Simulation summary

vdW-DF2 predicts that hexagonal YCuZn [P-62m] has a mean density of states in a window of roughly ±0.2 eV centred on EF of 0.719 states/eV per atom. PBEsol predicts that tetragonal BaCaSb [P4/nmm] has a mean density of states in a window of roughly ±0.2 eV centred on EF of 1.603 states/eV per atom. HSE06 predicts that orthorhombic IrGaGe2(110) [Cmcm] (3.6 Å film) (remark: doubtful) has a mean density of states in a window of roughly ±0.2 eV centred on EF of 0.249 states/eV per atom. r2SCAN predicts that hexagonal LaIrSn [P-62m] has a mean density of states in a window of roughly ±0.2 eV centred on EF of 0.622 states/eV per atom.